First-principles data

harmonic transition-state theory on r2SCAN+rVV10//rev-vdW-DF2 gives CH$_3$CH$_2$CH$_2$CH* → CH$_3$CH$_2$CH$_2$C* + H* on Mo(110) (remark: the same calculation in rev-vdW-DF2 missed its lab check on barriers) a decadic logarithm of the forward rate coefficient in s⁻¹ at 200 °C of 11.3, a decadic logarithm of the forward rate coefficient in s⁻¹ at 300 °C of 11.7, a decadic logarithm of the forward rate coefficient in s⁻¹ at 400 °C of 12.1 and a lg(k$_{rev}$/s⁻¹) at 300 °C, site-normalised, unit coverages of 4.2.
harmonic transition-state theory on RPBE//rev-vdW-DF2 predicts that AlH$_2$* → AlH* + H* on Ru(0001) has a decadic logarithm of the forward rate coefficient in s⁻¹ at 200 °C of 12.4, a decadic logarithm of the forward rate coefficient in s⁻¹ at 300 °C of 12.4, a decadic logarithm of the forward rate coefficient in s⁻¹ at 400 °C of 12.5 and a lg(k$_{rev}$/s⁻¹) at 300 °C, site-normalised, unit coverages of 13.1.